CdAt₃ in C2, I at the At position (site 1 of 4), substituted fraction x = 1/24 by HISS -> calculated largest gap near E_F 2.616 eV, calculated E_gap (HOMO-LUMO) 2.616 eV
ZrIn₃TlTe₄ in P1̄ by MACE-MPA-0 (machine-learned potential) -> formation energy per atom -0.45 eV atom⁻¹